DFT results

According to MACE-MPA-0 (machine-learned potential), Zr3Ru3Ge2Si (P-62m) has a V/N of 16 Å^3/atom.
According to MACE-MPA-0 (machine-learned potential), the point defect O_i[0] in tetragonal CaSn2Sb (No. 123) (relative to the pure elements, supercell of 32 atoms) has an E_f of -2.3 eV.
According to PBEsol, cubic rubidium hexafluoroscandate (No. 225) has a formation energy from the elements of -3.3 eV/atom.
According to r2SCAN, tetragonal KCdBi (No. 129) has a V/N of 34 Å^3/atom.
According to SCAN+rVV10, the point defect Pt_Ni in tetragonal nickel germanate (No. 141) (1/8 substitution) has a calculated largest gap near EF of 0.627 eV and a calculated highest occupied to lowest unoccupied eigenvalue gap of 0.627 eV.
According to r2SCAN, trigonal Pt2Ag (0001) (No. 164) (film thickness 14.0 Å) has a mean distance to the closest neighbouring atom of 2.769 Å, a separation of the film's two opposite outermost atomic planes of 11.88 Å and a shortest interatomic distance of 2.769 Å.
According to HSE06, hexagonal LaHfGe3 (11-20) (No. 194) (film thickness 6.4 Å) has a calculated band gap Eg of 0.0 eV.
At the HISS level, rhombohedral Zr2TaMoC4 (11-20) (No. 160) (film thickness 8.0 Å) shows a work function of 3.6 eV.
According to optB86b-vdW, rhombohedral MnNi3TeSe3 (No. 160) (remark: doubtful: it includes the strain energy of another functional's geometry) has an energy of mixing ΔE_mix (reference states: MnNi3Se4 and MnNi3Te4, both in space group P-43m) of -2.612 meV/atom.
At the PBEsol level, the (100) surface of Ag2Te2Se (C2/m) (13.8 Å film) shows a mean distance to the closest neighbouring atom of 2.652 Å, a separation of the film's two opposite outermost atomic planes of 11.51 Å and a shortest interatomic distance of 2.536 Å.
At the MACE-MPA-0 (machine-learned potential) level, hexagonal Sc3Zn4Sn2 (No. 189) shows a V/N of 19 Å^3/atom.
According to PBEsol, the (100) surface of CaIn3Bi2 (C2/c) (10.6 Å film) has a work function of 4.1 eV.
According to vdW-DF3-opt2, tetragonal AuCu (110) (No. 141) (film thickness 12.0 Å) has a mean density of states in a window of roughly ±0.2 eV centred on EF of 0.283 states/eV per atom.
According to HSE06, an atomically thin sheet of SnZnS2 has a calculated largest gap near EF of 2.537 eV and a calculated highest occupied to lowest unoccupied eigenvalue gap of 2.537 eV.
According to r2SCAN, the (100) surface of Sc2Cu2Sn (P4/mbm) (7.1 Å film) has a mean distance to the closest neighbouring atom of 2.619 Å, a separation of the film's two opposite outermost atomic planes of 5.585 Å and a shortest interatomic distance of 2.487 Å.
According to r2SCAN-L, the point defect Sc_Ag (site 2 of 2) in 4H hexagonal elemental silver (1/36 substitution) (remark: doubtful: the k-mesh, or the interpolation on it, may be too coarse) has a mean density of states in a window of roughly ±0.4 eV centred on EF of 0.303 states/eV per atom.